Computed values

Within HSE06 hybrid DFT, triclinic Ni3Mo2O8(SeO3) (space group P-1) is found to have a computed band gap of 3.52 eV.
tetragonal Zn2PI (space group I-42d) was studied in r2SCAN+rVV10, where its computed band gap equals 2.40 eV.
Within r2SCAN+rVV10, monoclinic Tl2USnS4 (space group P2/m) is found to have a computed band gap of 0.66 eV.
SrAg2InSn (space group Imm2) was studied in r2SCAN meta-GGA, where its computed band gap equals 0.00 eV.